Simulation summary

Within r2SCAN, Ti substituting for Mn (site 2 of 2) in CrMn3S6 in R-3 (1 in 9) is found to have a substitution energy of -2.01 eV. Cd substituting for V in tetragonal scheelite BiVO4 in I41/a (1 in 4) was studied in PBEsol, where its substitution energy equals 8.83 eV. Within rVV10, an I atom occupying a S lattice site (I$_\text{S}$) in GeS$_2$ in P4$_2$/nmc (1 in 16) is found to have a substitution energy of 0.99 eV. Al substituting for Zn in Cd2ZnS3 in P63mc (1 in 6) was studied in PBEsol, where its substitution energy equals 0.39 eV. An In atom occupying a Sn lattice site (In$_\text{Sn}$) in Pb$_3$SnSe$_2$Te$_2$ in P4mm (1 in 4) was studied in HSE06 (remark: doubtful: it includes the strain energy of another functional's geometry), where its substitution energy equals 0.05 eV. O substituting for N in Zr4N in Pm-3m (1 in 8) was studied in LDA (remark: doubtful: it includes the strain energy of another functional's geometry), where its substitution energy equals -2.29 eV. A Re atom occupying a Ta lattice site (Re$_\text{Ta}$) in TaVO$_5$ in Pnma (1 in 4) was studied in PBEsol (remark: doubtful), where its substitution energy equals 5.03 eV. Within PBEsol, a S atom occupying a P lattice site (S$_\text{P}$) in IrPTe in Pca2$_1$ (1 in 8) is found to have a substitution energy of 0.91 eV. A Bi atom occupying a Ge lattice site (Bi$_\text{Ge}$) (5-fold site) in Y$_2$TaPt$_4$Ge$_3$ in C222 (1 in 9) was studied in mBEEF (remark: doubtful: it includes the strain energy of another functional's geometry), where its substitution energy equals 1.58 eV. Within r2SCAN+rVV10, Na substituting for Mg in Mg2Sc3MnS8 in R-3m (1 in 4) is found to have a substitution energy of 1.56 eV. An In atom occupying an Au lattice site (In$_\text{Au}$) (6-fold site) in Ni$_3$Au$_3$Te$_8$ in R-3m (1 in 6) was studied in PBEsol, where its substitution energy equals -0.15 eV. A Pt atom occupying an Ir lattice site (Pt$_\text{Ir}$) in YIrZn in Cmcm (1 in 12) was studied in r2SCAN+rVV10, where its substitution energy equals -0.93 eV. Within r2SCAN, Sr substituting for In in rock-salt InSe in Fm-3m (1 in 16) is found to have a substitution energy of -2.98 eV. Co substituting for Ni in PtPdNi2Si2 in P4mm (1 in 8) was studied in PBEsol, where its substitution energy equals 0.10 eV. Within HSE06, a P atom occupying a S lattice site (P$_\text{S}$) (next to 1 Ag, 1 Ga and 2 Zn) in AgZnGaS$_3$ in Cm (1 in 18) is found to have a substitution energy of 2.44 eV. A Pb atom occupying an Al lattice site (Pb$_\text{Al}$) in Ac$_2$VAlO$_6$ in Fm-3m (1 in 4) was studied in r2SCAN, where its substitution energy equals 9.61 eV. Within PET-OMAD-S (machine-learned potential), a Pt atom occupying an Ag lattice site (Pt$_\text{Ag}$) (14-fold site) in La$_4$PdAg$_3$ in P4/mmm (1 in 12) is found to have a substitution energy of -1.80 eV. A Si atom occupying an In lattice site (Si$_\text{In}$) in CrVO4-type InPO$_4$ in Cmcm (1 in 6) was studied in WC (remark: doubtful: it includes the strain energy of another functional's geometry), where its substitution energy equals -0.06 eV. Within rev-vdW-DF2, an Al atom occupying a Si lattice site (Al$_\text{Si}$) (4-fold site) in Ba$_2$MgAu$_4$Si$_3$ in P-4m2 (1 in 12) (remark: doubtful: it includes the strain energy of another functional's geometry) is found to have a substitution energy of -0.49 eV. Within HSE06, In(Hg) in Ag2HgSSe3Sn in Cm (site fraction 1/4) (remark: doubtful: it includes the strain energy of another functional's geometry) is found to have a substitution energy of -0.23 eV. A Cu atom occupying a Fe lattice site (Cu$_\text{Fe}$) (site 2 of 3) in Fe$_3$Pt$_4$Ni in Pmma (1 in 12) was studied in BLYP (remark: doubtful: it includes the strain energy of another functional's geometry), where its substitution energy equals 0.18 eV. Within WC, a Cd atom occupying a Pd lattice site (Cd$_\text{Pd}$) in Sc$_4$PdNi$_2$Cu in R-3m (1 in 4) (remark: doubtful: it includes the strain energy of another functional's geometry) is found to have a substitution energy of 1.58 eV. Within HSE06, a Pd atom occupying an Au lattice site (Pd$_\text{Au}$) in La$_6$Ir$_2$CoAu in R3 (1 in 4) is found to have a substitution energy of -0.40 eV. A Li atom occupying a Fe lattice site (Li$_\text{Fe}$) (site 1 of 3) in FeGa in R-3m (1 in 13) was studied in r2SCAN (remark: doubtful), where its substitution energy equals 0.57 eV.